According to GGA-PBEsol, TiNbCo4Al2 (P-4m2) (-0.5% biaxial strain in the (001) plane) (remark: doubtful: the average over energy may be far from the value at the Fermi level itself, and can even change the other way) has a N(E) within ~0.2 eV of E$_F$ of 0.890 states/eV per atom.

According to DFT-LDA, a sheet of HfTaSn2S8 (+0.75% biaxial strain in its plane) has a N(E) within ~0.2 eV of E$_F$ of 0.143 states/eV per atom, an energy difference ΔE with respect to the unstrained lattice of 1.226 meV/atom and a mean in-plane 2D stress (positive = tensile) of 0.665 N/m.

At the DFT-LDA level, B2 MgAu (Pm$\bar{3}$m) shows a N(E) within ~0.2 eV of E$_F$ of 0.281 states/eV per atom and an average band velocity magnitude at E$_F$ of 13.47 10⁵ m/s.

At the WC level, Nb$_3$Mo$_3$Al$_2$ (Pmm2) shows a N(E) within ~0.2 eV of E$_F$ of 0.923 states/eV per atom.

According to PBE+D3(BJ), TaMoS$_3$Se (P3m1) has a N(E) within ~0.2 eV of E$_F$ of 0.412 states/eV per atom.

According to GGA-PBEsol, Fe$_2$PtNi (Pmmm) (biaxially strained by +2% in the (001) plane) has a N(E) within ~0.2 eV of E$_F$ of 0.658 states/eV per atom, an average band velocity magnitude at E$_F$ of 3.974 10⁵ m/s, an electron spin polarization in an energy window around E$_F$ of -46.99 %, a highest spin moment of any atom of 2.738 Bohr magnetons, an energy difference ΔE with respect to the unstrained lattice of 12.81 meV/atom and a ⟨σ$_∥$⟩ (tension positive) of 8.348 GPa.

At the DFT-LDA level, V4CN3 (P3m1) shows a N(E) within ~0.2 eV of E$_F$ of 0.763 states/eV per atom.

According to rSCAN, Ga$_2$NP (P$\bar{6}$m2) (remark: doubtful) has a N(E) within ~0.2 eV of E$_F$ of 0.039 states/eV per atom.

According to GGA-PBE, CoNiSi$_4$ (P4/mmm) ([100] axis strained uniaxially by -2.4%) has a N(E) within ~0.2 eV of E$_F$ of 0.176 states/eV per atom.

According to DFT-LDA, Hg$_2$PI (P3m1) has a N(E) within ~0.2 eV of E$_F$ of 0.080 states/eV per atom, an elastic constant C$_{11}$ of 75.20 GPa, an elastic constant C$_{12}$ of 49.37 GPa, an elastic constant C$_{13}$ of 19.21 GPa, an elastic constant C$_{33}$ of 66.59 GPa and an elastic constant C$_{44}$ of -1.15 GPa.

At the PW91 level, TaNbRu$_2$ (Pmmm) shows a N(E) within ~0.2 eV of E$_F$ of 1.122 states/eV per atom and an average band velocity magnitude at E$_F$ of 3.979 10⁵ m/s.

According to GGA-PBE, VSiC$_2$ (P3m1) (lattice parameters set to MoSiC$_2$ values) has a N(E) within ~0.2 eV of E$_F$ of 0.548 states/eV per atom.

According to GGA-PBEsol, PtCoNiSi₆ (Imm2) has a N(E) within ~0.2 eV of E$_F$ of 0.165 states/eV per atom.

According to GGA-PBEsol, ScAg$_2$ (I4/mmm) has a N(E) within ~0.2 eV of E$_F$ of 0.390 states/eV per atom and an average band velocity magnitude at E$_F$ of 5.233 10⁵ m/s.

At the r²SCAN level, AlSb (R$\bar{3}$m) shows a N(E) within ~0.2 eV of E$_F$ of 0.505 states/eV per atom and an average band velocity magnitude at E$_F$ of 14.01 10⁵ m/s.

At the r²SCAN level, Ru$_3$Ge (Pm$\bar{3}$m) shows a N(E) within ~0.2 eV of E$_F$ of 1.134 states/eV per atom, an average band velocity magnitude at E$_F$ of 2.871 10⁵ m/s and an electron spin polarization in an energy window around E$_F$ of -6.08 %.